Calculations on Nb3Te in P4/nmm, No. 129 with rev-vdW-DF2 yield a net spin moment of 0.0 μB per atom.